Calculated properties

formula  system  method  remark  ΔEel for the reaction [eV]  Gibbs reaction energy at 200 °C, all gases at 1 bar each [eV]  Gibbs reaction energy at 300 °C, all gases at 1 bar each [eV]  Gibbs reaction energy at 400 °C, all gases at 1 bar each [eV]
reaction Ru(hfac)2(CO)2(g) + SiH4(g) → Ru(s) + SiH3OC(CF3)(CHC(CF3)(O))(g) + Hhfac(g) + 2 CO(g)  Hhfac: hexafluoroacetylacetone (enol), hfac: hexafluoroacetylacetonate  RPBE//rev-vdW-DF2  this method missed its lab check, putting depositions too far uphill  1.35  -0.52  -0.90  -1.28